Simulation summary

Compound	Space group	System	Theory	Remark	Substitution energy E_sub [eV]
ScBi4SbTe9	Cm	Ge substituting for Bi (site 3 of 4), 1 in 12	TM	doubtful: it includes the strain energy of another functional's geometry	0.8
IrP2	P21/c	iridium-site ruthenium (Ru(Ir)), on 1 of 12 sublattice sites	vdW-DF-cx	doubtful: it includes the strain energy of another functional's geometry	0.9
monoclinic Sr2SiO4	-	strontium-site hafnium (Hf(Sr)) (8-fold site), on 1 of 8 sublattice sites	DFT-HSE06	doubtful: it includes the strain energy of another functional's geometry	4.5
CoGaGe	P4/nmm	cobalt-site manganese (Mn(Co)), on 1 of 8 sublattice sites	DFT-PBEsol	-	0.3